Computed values

Crystal  Space group  Theory  Calculated bandgap energy [eV]
Ba2SbBr  R-3m  HSE06  1.46